First-principles data

When FeTaO4 [I-4m2] (-3.6% biaxial strain in the (001) plane) is calculated with HSE, the longest distance from Ta to its first shell of neighbours is 2.024 Å and the strain normal to the (001) plane is 5.656 %.

We ran rVV10 on TeP2O6F2 [P-3] (+0.5% biaxial strain in the (0001) plane) (remark: without LO-TO splitting) and found that its top optical phonon is 1000 cm⁻¹.

When Ga3AlN2P2 [Cm] (+1.5% uniaxial strain along [010], other dimensions held) is calculated with AM05, the calculated band gap is 0.21 eV.

When ordered Na0.5Li0.5InSe2 [I-4] is calculated with PET-OMat-S (machine-learned potential), the volume is 29.5 Å³ per atom.